With HSE06 on r²SCAN geometries, we obtain for a Ga atom (bonded to 4 O; 3.93 Å from the defect) at interstitial H (charge -1; as a hydroxyl; nearest metals Zn at 2.3 Å, Ga at 2.3 Å, In at 2.5 Å, Ga at 2.8 Å and In at 2.8 Å) in amorphous phase of InGaZnO$_{4}$ (3 K/ps quench) (remark: such values missed their lab check; a learned potential made the glass; it may ionize in a larger cell; metals trap two of the electrons, and in HSE06 such forms are almost never as stable as charge +1) a ⁷¹Ga C_Q of -12.7 MHz.